Simulation summary

We ran PET-MAD-S 1.6 (machine-learned potential) on ordered Sn0.25Si0.75C (space group P-43m) and found that its ΔEf is 0.03 eV/atom.
When GST-124 (space group R-3m) is calculated with DFT-PBEsol, the ΔEf is -0.02 eV/atom. Experimentally, GeSb2Te4 (R-3m) has a formation enthalpy of -79.14 kJ/mol (layered tetradymite-like, 298 K, silver-saturated, extrapolated from 455-505 K, EMF of galvanic cells).
When Cd2Hg6SSeTe6 (space group Pm) is calculated with DFT-r2SCAN, the ΔEf is -0.29 eV/atom.
When HfVSi4 (space group Amm2) is calculated with PET-OMat-S (machine-learned potential), the ΔEf is -0.40 eV/atom.
We ran DFT-r2SCAN on ordered Sn0.25Ge0.75O2 (space group C2) and found that its ΔEf is -1.67 eV/atom.
When yttrium tetraboride (space group P4/mbm) is calculated with PET-OMat-S (machine-learned potential), the ΔEf is -0.59 eV/atom. In experiments on it, the formation enthalpy is -261.7 kJ/mol (UB4 type, 298 K, reaction calorimetry with Pt).
When a two-dimensional crystal of dibismuth tritelluride (space group R-3m) (layer count 1) is calculated with r2SCAN+D3(BJ) (remark: doubtful: it includes the strain energy of another functional's geometry), the ΔEf is -0.20 eV/atom.
We ran DFT (LDA) on B27 titanium monosilicide (remark: doubtful: it includes the strain energy of another functional's geometry) and found that its ΔEf is -0.86 eV/atom. Experiment gives it a formation enthalpy of -0.853 eV/atom (298 K).
We ran DFT-PBEsol on Zr2HfGeO8 (space group I-4) and found that its ΔEf is -3.15 eV/atom.
When In5AlAsNSb4 (space group Pm) is calculated with r2SCAN+D3(BJ) (remark: doubtful: it includes the strain energy of another functional's geometry), the ΔEf is -0.11 eV/atom.
We ran PBE+D3(BJ) on WReS4 (space group Cm) and found that its ΔEf is -0.66 eV/atom.
We ran PET-OMAD-S (machine-learned potential) on WTiSi2 (space group P-6m2) and found that its ΔEf is -0.35 eV/atom.